Crystal; Space group; Theory; Atomic volume [Å³ per atom]
Y4TiSb5; I4/m; r2SCAN+rVV10; 28.1